Calculated properties

| Formula | Space group | Case | Method | Remark | Result |
|---|---|---|---|---|---|
| Ru2IrCo | P-6m2, #187 | Ni dopant on an Ir site, 25% Ni | r2SCAN | doubtful | total spin magnetic moment of the cell 6.674 μ_B |
| TiNiGe | Pnma, #62 | - | r2SCAN | - | volume 13.7 Å3/atom |
| thortveitite (scandium disilicate) | C2/m, #12 | Ru dopant on a Sc site, 1 in 8 | HSE06 | - | a-axis lattice constant 6.470 Å; b lattice parameter 8.485 Å; unit-cell parameter c 4.683 Å; average nearest-neighbor distance at the 6-coordinate dopant site 2.076 Å; change in average atomic volume -0.636 % |
| V9Se8 | P1, #1 | - | mBEEF | - | density of states N(E) averaged over approximately E_F ± 0.4 eV 0.605 states/eV per atom |
| TlHfS2F | P21/m | (010) surface, 12.7 Å film | r2SCAN | - | computed smallest valence-to-conduction band gap at the same k-point 1.643 eV |
| BaLaCuS3 | Cmcm, #63 | - | PET-OMat-S+D3(BJ) (machine-learned potential) | - | shear modulus (VRH average) 23.11 GPa; Young's modulus (Voigt–Reuss–Hill average) 60.38 GPa; Poisson's ratio (Voigt–Reuss–Hill average) 0.306; longitudinal wave velocity of the polycrystalline aggregate 4.082 km/s; aggregate shear-wave velocity V_S 2.157 km/s; θ_D from elastic constants 247.9 K |
| KZnP | - | thin film exposing the (11-20) face, about 10 Å thick (on the ordered crystal's own axes), with Rb for the outermost K | r2SCAN | - | computed band gap 1.37 eV |
| AgCd2BSe4 | I-4, #82 | - | r2SCAN | - | hole effective mass (harmonic mean over directions) 0.250 m₀; shear modulus (VRH average) 20.23 GPa; Young's modulus (Voigt–Reuss–Hill average) 54.78 GPa; C11 82.85 GPa; C12 53.38 GPa; C13 53.00 GPa |
| Cd2SiO4 | Fddd | (001) surface, 11.8 Å film | r²SCAN+D3(BJ)-ATM | - | computed band gap 1.87 eV |
| Ba2SeTe(110) slab | P4/mmm, #123 | 10.1 Å film | HISS+SOC | - | ionization energy 4.80 eV |
| Fr5Br4I(100) slab | Immm, #71 | 5.2 Å film | r²SCAN+D3(BJ) | - | electron affinity χ 1.21 eV |
| CaZrIr4Si4 | P4/mmm | Pd substituting for Ir, 1 in 12 | r²SCAN+SOC | doubtful: it includes the strain energy of another functional's geometry | substitution energy E_sub 0.61 eV |
| Nb3TiC2Ge2(11-20) slab | P3m1, #156 | 6.3 Å film | r²SCAN+SOC | - | density of states N(E) averaged over approximately E_F ± 0.2 eV 0.434 states/eV per atom |
| Sc4ZrAg(101) slab | P4/mmm, #123 | 9.3 Å film | SG4 | doubtful: it includes the strain energy of another functional's geometry | surface energy 1.53 J/m² |
| MoRh4Pt4 | I4/mmm, #139 | - | PBEsol | without LO-TO splitting | highest optical phonon frequency at Γ 214 1/cm |
| ZrTa4C5 | I4/mmm | - | r2SCAN | - | a-axis lattice constant 3.187 Å; unit-cell parameter c 22.53 Å |
| potassium pentaselenide | C2/m, #12 | neutral missing K atom, 28-atom cell, K-rich | r2SCAN | - | defect formation energy 3.06 eV |
| TiGaF6 | R-3, #148 | Co dopant on a Ti site, 1 in 4 | PBEsol | - | substitution energy E_sub 4.44 eV |
| AlBrI2 | Cm, #8 | neutral missing Al atom, 36-atom cell | r²SCAN+D3(BJ) | doubtful | total spin magnetic moment of the cell 0.328 μ_B; maximum local spin moment 0.041 μ_B |
| Cd2Hg2STe3 | P3m1, #156 | neutral missing Cd atom (next to 4 Te), 32-atom cell | LDA | - | computed occupied-unoccupied gap 0.000 eV |
| In6AsSb5 | C2, #5 | neutral missing Sb atom (site 5 of 5), 36-atom cell, from the pure elements | r2SCAN | - | defect formation energy 2.75 eV |
| Ir3PtGe4 | Pm, #6 | neutral missing Pt atom, 32-atom cell, from the pure elements | vdW-DF-C09 | doubtful: it includes the strain energy of another functional's geometry | defect formation energy 1.45 eV |
| KCuS(001) slab | Pnma, #62 | 9.3 Å film | HSE06 | - | electron affinity χ 2.30 eV |
| HfAuN | Pmmn | - | r²SCAN+SOC | - | E_f -1.25 eV/atom |